According to HISS, O interstitial close to the Si(001)/Al2O3 interface (0.5 Å into the amorphous Al2O3 from interface 2, the lower (001) face of Si against Al2O3, bonded to 2 Si at charge 0, bonded to 3 Al at charge -2, Fermi level at the VBM of Si, against O2 molecules) (remark: one site in one model; not converged with the cell's size; not checked against measurements) has a formation energy of the 0 charge state of -2.32 eV.
According to RPBE on r²SCAN+rVV10 geometries, the Mo/o-ZrO2/Mo stack in short circuit ((001)-oriented Pca2_1 film, (110)-oriented metal) (8 cation planes thick, bcc Mo strained to fit the film, abrupt single-domain model, polarization counted from cubic fluorite, with 1 O removed for each outermost cation at its top interface, at the bottom electrode) (remark: the same calculation in r2SCAN+rVV10 missed its lab check; includes any change in the interface's bonding) has an electron barrier change ΔΦn upon polarization switching (away from the electrode minus toward it) of -0.10 eV.
At the r²SCAN with a full core hole level, an O atom (neighbours Zn at 1.83 Å (which has 3 O), Zn at 1.87 Å (4 O), Zn at 1.89 Å (4 O)) in amorphous Ga-Zn oxide (Ga:Zn = 2:1) (defect-free, quenched sample 6, 1 eV broadening, energy scale calibrated to ZnO's measured peak) (remark: not checked against measurements; a learned potential made the glass) shows a maximum cross-section σ_max of the 1st of 3 O K-edge absorption peaks of 0.98 Mb, a σ_abs at O K-edge peak 2 of 3 of 0.58 Mb and an O K-edge absorption cross section at the 3rd of 3 peaks of 0.51 Mb.
At the r²SCAN+rVV10 + transition-state theory with a kT/h prefactor level, an O vacancy close to the SiO2/Si0.5Ge0.5(001) interface, with unstrained Si0.5Ge0.5 (0.1 Å into the Si0.5Ge0.5 from interface 1, total charge 0, reaction: Si-Si + H2 → Si-H + H-Si) (remark: one path at one site in one model; the reactants have a lower arrangement; not checked against measurements) shows an order of magnitude, log10(k/s⁻¹), of the forward rate with zero-point vibrational energy correction at 125 °C of -4.5 and an order of magnitude, log10(k/s⁻¹), of the forward rate with zero-point vibrational energy correction at 400 °C of 2.9.
At the r²SCAN ΔSCF on r²SCAN+rVV10 geometries level, an O atom (bonded to C, and to Al of the surface; O-C 1.24 Å, O-surface Al 1.95 Å) of intact adsorbed dicobalt hexacarbonyl tert-butylacetylene on clean α-Al2O3(0001) surface (coverage 0.73 per nm²) (remark: not checked against measurements; a bond of the surface opens) shows an initial-state part of the O 1s shift (relative to O bonded to C in gaseous CCTBA) of -1.03 eV.
At the r²SCAN+rVV10 level, the reaction Si-O + CH3OH → Si-OCH3 + H-O of one molecule with one Si-O bond in amorphous-phase Si2N2O (at one 1.61 Å bond picked as typical, with the attacked Si bonded to 3 O and 1 N, and the leaving O to 2 Si at an angle of 114° to the bond, at the transition state) (remark: a learned potential made the glass; the attacked bond doesn't fully break) shows a Bader charge on Si at the site of attack of 3.20 e, a Bader charge on the leaving O atom of -1.55 e, a net Bader charge on the reacting molecule's O of -1.32 e and a Bader charge q(H) of the transferred atom of 0.63 e.
According to r²SCAN, an O atom (bonded to 2 Ga and 1 Zn; 2.85 Å from the defect) at an O vacancy with one H 4.0 Å away (charge -1; as H on metal; the missing O was bonded to 1 Ga and 2 Zn; the metals nearest to the vacant site are Zn at 1.4 Å, Zn at 1.7 Å, Ga at 2.1 Å, Ga at 3.1 Å and Zn at 3.2 Å) in a-GaZnO (Ga:Zn = 1:2) (remark: such values missed their lab check; a learned potential made the glass; metals trap two of the electrons, and in HSE06 such forms are almost never as stable as charge +1) has an oxygen-17 quadrupolar coupling C_Q of 4.40 MHz and an EFG asymmetry parameter η of 0.16.
According to HSE06, a Ga vacancy near the interface of a SiO2 layer on a GaN(1-100) substrate (3.4 Å into the GaN from interface 2, at a site bonded to 4 N) (remark: one site in one model; a broken-symmetry spin state) has a total spin moment in charge state +1 of 0.00 Bohr magnetons, a d(N–N), shortest across the vacancy in the +1 charge state of 3.54 Å and a Hirshfeld spin moment of the N atom carrying the most spin, charge state +1 of 0.79 Bohr magnetons.
At the RPBE//rev-vdW-DF2 level, the reaction Pt(CH3)3(Cp)* → Pt(CH3)3* + (Cp)* on Si-terminated PtSi(011) (axes b < a < c) precovered with 15.8 Si per nm² (1.58 nm² cell) (remark: the search may have missed a lower arrangement of the layer; DFT didn't follow the whole path) shows an apparent activation energy relative to the gas-phase reactant of 1.15 eV.
According to PBEsol on r²SCAN geometries, a Cr dopant on a vanadium site in hexagonal vanadium nitride in P-6m2 (remark: not checked against measurements) has a Cr impurity formation energy, referenced to bulk Cr and bulk V of 0.98 eV.
According to ωB97M-V//ωB97X-D3(BJ), the product complex of the gas-phase abstraction Cu(P(CH3)3)Cp + O → Cu(P(CH2)(CH3)2)Cp + OH (triplet) (remark: not checked against measurements) has an enthalpy change from the free reactants at 298 K of -166.4 kJ mol⁻¹.
According to r²SCAN with HSE06 band edges, interstitial Fe in rhombohedral LaAlO3 in R-3c (remark: a lower state may be missing; such peaks were too low in GaN) has a peak emission energy Eem for hole capture at charge +1 (if radiative) of 2.00 eV.